First-principles data

With r²SCAN ΔSCF on r²SCAN+rVV10 geometries, we obtain for a surface Si atom (bonded to 3 C, and to O of the adsorbate; level with the adsorbate-free surface's top heavy atom) beside intact adsorbed acetic acid on unterminated 4H-SiC(11-20) surface (at a coverage of 0.93/nm²) (remark: at best metastable, as a reacted form is lower) a binding energy Eb of the silicon 2p3/2 level with respect to the vacuum level of the surface without adsorbates (calibrated to one measured line) of 105.54 eV, a Si 2p3/2 core-level shift with respect to the substrate line of 0.00 eV, a Si 2p3/2 CLS in the initial-state approximation, relative to the substrate peak of -0.32 eV and a final-state contribution to the Si 2p3/2 core-level shift relative to the substrate peak of 0.32 eV. With rev-vdW-DF2 on r²SCAN+rVV10 geometries, we obtain for the reaction Si-C + HCl → Si-Cl + H-C of one molecule with one Si-C bond in hydrogenated a-SiCN containing 21 atom % H (Si46N32C26H28 supercell) (attacked Si[1H, 1N, 2C] on a typical 1.92 Å bond, leaving C[4Si] at 97°, 111°, 119° to the bond) (remark: the same calculation in r2SCAN+rVV10 missed its lab check on reaction energies; the glass is a bond-switching model; this glass's gap and easiest reactions may be those of defects; the molecule splits at another bond first) a reaction energy ΔE referenced to the isolated molecule and the bare glass, negative if favorable of 0.31 eV. Calculations on a bismuth atom occupying a molybdenum lattice site (Bi_Mo) in MoC in P-6m2, no. 187 with r2SCAN yield a QTAIM atomic charge q(Bi) of 1.06 e, a μ(Bi) of 0 μB, a V_rel of 9.3 Å³, a closest Bi-C contact of 2.39 Å and a closest Bi-Mo contact of 2.85 Å. With rev-vdW-DF2, we obtain for the reaction MoBr4* + H* → MoBr3* + HBr* on Mo/Si-terminated tetragonal MoSi2(110) (remark: this method missed its lab check; the saddle is only one stage's, and another may be higher; DFT didn't follow the whole path; the saddle is mainly another motion than the bond's breaking) an Ea relative to separately adsorbed reactants of 2.00 eV. With PBEsol, we obtain for an adsorbed Pt monomer on compressively strained Cu(100) (3%, biaxial) (remark: not checked against measurements) a lowest hopping diffusion barrier of 0.910 eV and an activation energy for adatom exchange with a surface atom of 1.026 eV. Calculations on the gas-phase ligand exchange PtH2(CH3)Cp + AlH3 → PtH3Cp + AlH2(CH3) with PBE0-D3(BJ)//ωB97X-D3(BJ) (remark: not checked against measurements; one step's saddle wasn't found in DFT) yield an enthalpy of the singlet transition state for step 1 of 2 relative to the separated reactants at 298 K of 18.7 kJ mol⁻¹. Calculations on GaN with 16.7% cation-site In doping in the layered-hexagonal (h-BN-type) phase, layers held planar (in-plane lattice fixed to that of wurtzite (0001) at -3% biaxial strain, one Ga40In8N48 special quasirandom structure) with r2SCAN (remark: not checked against measurements) yield an energy relative to the wurtzite film of 637.1 meV per formula unit. Calculations on an O atom (neighbours Ga at 1.85 Å (which has 4 O), Ga at 1.98 Å (4 O), In at 2.13 Å (6 O); 3.9 Å from the defect) at an O vacancy holding one H (charge 0; as H on metal; the missing O was bonded to 4 Ga; nearest metals Ga at 1.7 Å, Ga at 2.0 Å, Ga at 2.1 Å, Ga at 2.1 Å and Ga at 3.3 Å) in amorphous InGaO_x (In/Ga = 1/2) with r2SCAN (remark: a learned potential made the glass; this form is never the stable one in HSE06) yield a s-projected atomic spin population (PAW sphere) of 0.008 electrons and an atomic p spin population (PAW sphere) of 0.059 electrons. Calculations on a zinc atom occupying a titanium lattice site (Zn_Ti) in anatase TiO2 in I4_1/amd, no. 141 (net magnetization 2 μB (q = +2), 1 μB (q = +1)) with HSE06 (remark: the same atoms are lower as another defect; the carrier changes its orbital on the way; such barriers missed their lab check, and real ones can be far lower) yield a ΔEb for e⁻ capture (Marcus), initial charge state +2 of 0.86 eV. Calculations on an O atom (neighbours Zn at 1.88 Å (which has 3 O), Zn at 1.93 Å (4 O), In at 2.01 Å (4 O); 3.39 Å from the defect) at an O vacancy (charge +2; the missing O was bonded to 2 In and 1 Zn; nearest metals Zn at 2.8 Å, In at 2.9 Å, Zn at 3.2 Å, In at 3.3 Å and Ga at 3.6 Å) in low-density a-InGaZnO4 model with ρ = 5.53 g·cm⁻³ (broadening of 1 eV, energy axis shifted so the ZnO peak matches experiment) with r²SCAN with a full core hole (remark: not checked against measurements; a learned potential made the glass) yield an O K-edge XANES peak height (absolute cross section, peak 1 of 3) of 0.98 Mb, a cross section at the 2nd of 3 maxima in the O K-edge NEXAFS of 0.75 Mb and a photoabsorption cross-section σ at the 3rd of 3 O K-edge peaks of 0.53 Mb. With LAK on r²SCAN geometries, we obtain for heavily chlorine-doped GaN (P63mc, 6.25% of the nitrogen replaced, 2.7×10²¹ dopant atoms/cm³) (periodic dopants in charge state q = 0, undoped lattice parameters from r2SCAN, w/o SOC) (remark: not checked against measurements; the structure may be peculiar to so small a cell; one dopant per cell can't show mixed charge states) a number of free charge carriers in the host bands per impurity atom of 0.00. With r2SCAN, we obtain for an O atom (bonded to 2 In and 2 Zn; 3.45 Å from the defect) at an O vacancy holding one H (charge +1; as H on metal; the missing O was bonded to 1 In and 3 Zn; nearest metals Zn at 1.7 Å, In at 1.9 Å, Zn at 2.2 Å, Zn at 2.7 Å and In at 3.3 Å) in amorphous In-Zn oxide (In:Zn = 1:2) (remark: not checked against measurements; a learned potential made the glass; without the cell's charged background, about 0.2 eV higher per unit of positive charge; with the core hole its sign may differ) an initial-state O 1s binding energy relative to the average for oxygen in the defect-free film of 0.45 eV and an O 1s binding energy shift in the initial-state approximation, relative to the same atom without the defect of 0.08 eV. Calculations on Cl substituting for Si at the coincidence interface of B20 CoSi(001) with Ru(0001) (one solute atom per 0.96 nm², matched at 5:15 surface cells, rotated by 11.6°, Ru strained by 2.5% and -1.4%) with r2SCAN (remark: not checked against measurements; an idealized interface, with no sites tried inside the Ru; r2SCAN probably overstates its magnetism; may not be fully relaxed; the host has moments that may be an artifact; the interface was relaxed in a higher electronic state; the conductor would break within itself first) yield an E_seg^FS, substitutional solute from bulk CoSi to the CoSi fracture surface (negative = bound) of -5.33 eV. Calculations on Al on La's site next to Ge on La's site in hexagonal La2O3 in P-3m1 (charge 0, spin 1/2, about C1 symmetry, nucleus: Ge with 3 O at 1.80 to 1.83 Å, part of the defect and with the most spin) with HSE06 (remark: this charge is never the stable one) yield an e²qQ/h of ⁷³Ge of -14.6 MHz, a η of 0.89, a Voronoi atomic spin population ρ of 0.508 electrons, a s-projected spin magnetization within the atom's PAW sphere of 0.159 electrons, a PAW-sphere p spin population of the atom of 0.161 electrons and a d-orbital spin population in the atom's PAW sphere of 0.011 electrons. Calculations on HCOOH* → COOH* + H* on EtCp-precovered Ir(211) (1.6 EtCp/nm²) (in-plane cell area 1.82 nm²) with RPBE//rev-vdW-DF2 yield a forward barrier Ea,fwd, referenced to the adsorbed reactant of 0.31 eV and a reverse barrier height, Eb,rev, from products at infinite separation on the surface of 1.36 eV. With HSE06-D3(BJ) on r²SCAN+rVV10 geometries, we obtain for an antiparallel bilayer of GeI2 sliding from AbC AcB to AbC BaC stacking (sites lettered from the bottom, anions in capitals) (remark: not checked against measurements) a shift in the vacuum electrostatic potential step, Δ(V_above − V_below) of -10.3 mV and a switchable P_2D (half the absolute change in vertical dipole per area) of 0.045 pC/m.